* Ta$_{4}$WPd$_{3}$Se (P4/nmm, tetragonal): linear response in LDA max. Stoner factor 0.38